DFT results

(114)-oriented MgNi₂Si₂ surface in I4/mmm, nonmagnetic calculation / DFT (r2SCAN) / work function φ 4.2 eV
Mg₂Cd₂Te₃Se in C2 / hybrid DFT (HSE06) / computed band gap 2.3 eV
AgGa₂Te₃I in Cm / DFT (r2SCAN) / average volume per atom 33 Å³/atom
Eu₂Pd₃AuGe₄ in P4̄m2 / DFT (r2SCAN) / elastic shear modulus 35 GPa / modulus of elasticity 93.4 GPa
NaSrAs in P6̄2m / r2SCAN+rVV10 / bulk modulus K 39 GPa
CrZrSe4 in P3m1, double counting: fixed, kelvin: 600 / r2SCAN+DMFT at 600 K with a fixed double counting, paramagnetic / E_g (DMFT, paramagnetic) 0.0 eV / largest persistent on-site moment along one axis in the paramagnetic DMFT solution 2.50 μ_B / largest DMFT instantaneous on-site magnetic moment (z component) 2.95 μ_B
ZrGe2O6 in P42/mnm / G0W0 with the Bethe-Salpeter equation (from r2SCAN) / computed optical bandgap at the G0W0/BSE level 4.60 eV / G0W0-BSE energy of the first direct exciton 4.60 eV / computed exciton binding energy included in the optical gap 0.42 eV
Ag₃Hf₂F₁₄ in C2/m / DFT (r2SCAN) / net spin moment 0.0 Bohr magnetons per atom
Li₂PtGa in F4̄3m / DFT (r2SCAN) / net spin moment 0.0 Bohr magnetons per atom
V₂PdC in P6₃/mmc / DFT (r2SCAN) / average volume per atom 12 Å³/atom
V6SnSi in Pm-3 / DFT (r2SCAN) (remark: the magnetic order is undecided) / highest magnetic moment on any atom 0.17 μ_B / saturation magnetisation μ_0M_s 0.15 T / absolute spin polarisation at the Fermi level 46 % / E(lowest non-FM order) − E(FM) 4 meV per magnetic atom
Cs₂Li₂GeO₄ in P1̄ / DFT (r2SCAN) / enthalpy of formation -2.0 eV atom⁻¹